* Ba2SrCa (space group Pmmm): PET-MAD-S 1.6 (machine-learned potential) (remark: without LO-TO splitting) top optical phonon 117 cm-1
* V2Sn (space group I4/mmm): DFT-PBEsol volume 15.4 Å³/atom
* ordered Hg$_{0.5}$Cd$_{0.5}$S$_{0.5}$Se$_{0.5}$ (space group P6$_{3}$mc): DFT-HSE06 energy of formation -0.51 eV/atom
* LaNbGe (space group P4/nmm): DFT-PBEsol elastic constant C33 110.2 GPa, elastic constant C44 6.56 GPa, Drude plasma energy (mean over directions) 2.783 eV, Drude plasma energy (in the basal plane) 3.053 eV, Drude plasma energy (along c) 2.144 eV, resistivity times mean free path, ρλ (mean over directions) 21.94 10⁻¹⁶ Ω m²
* BeCd$_{4}$Te$_{5}$ (space group I$\bar{4}$): DFT-r2SCAN hole mass (harmonic mean over directions) 0.247 m_e
* AlTe (space group R$\bar{3}$m): rev-vdW-DF2 energy of formation -0.40 eV/atom
* Bi$_{2}$TeO$_{6}$ (space group Ccce): DFT-PBEsol mean electronic relative permittivity 6.265, long-wavelength refractive index (mean over directions) 2.503
* C$_{2}$BrNO (space group P$\bar{1}$), at p = 4.5 GPa: DD-PBE0 calculated band gap 5.05 eV